Compound  Symmetry  Method  Lattice constant a [Å]  Lattice constant c [Å]  Density [g/cm³]  Mean distance to the nearest neighbour [Å]  Shortest distance from Ni to its first shell of neighbours [Å]  Longest distance from Ni to its first shell of neighbours [Å]
rhombohedral Fe-Pt-Ni compound Fe3PtNi3  R3m, #160  PBE  2.604  43.77  10.44  2.502  2.476  2.717